H interstitial in an amorphous Sn-Zn mixed oxide (Sn:Zn = 1:1 by moles of metal) (155-atom supercell, sample 3) was studied in HSE06 (relaxed in HSE06) + transition-state theory with r2SCAN prefactors (remark: a learned potential made the glass; the activation energy is too high, to judge by measurements on In-Ga-Zn oxides), where its log10 diffusion coefficient (cm²/s) of the defect with charge +1 at T = 100 °C equals -16.2, its log10 diffusion coefficient (cm²/s) of the defect with charge +1 at T = 200 °C equals -13.2, its log10 diffusion coefficient (cm²/s) of the defect with charge +1 at T = 300 °C equals -11.3 and its log10 diffusion coefficient (cm²/s) of the defect with charge +1 at T = 400 °C equals -10.0.
H interstitial in an amorphous In-Si mixed oxide (In:Si = 5:1 by moles of metal) (average of all samples) was studied in r2SCAN + transition-state theory (remark: a learned potential made the glass; the activation energy is too high, to judge by measurements on In-Ga-Zn oxides), where its log10 diffusion coefficient (cm²/s) of the defect with charge +1 at T = 100 °C equals -19.0, its log10 diffusion coefficient (cm²/s) of the defect with charge +1 at T = 200 °C equals -15.3, its log10 diffusion coefficient (cm²/s) of the defect with charge +1 at T = 300 °C equals -12.9 and its log10 diffusion coefficient (cm²/s) of the defect with charge +1 at T = 400 °C equals -11.2.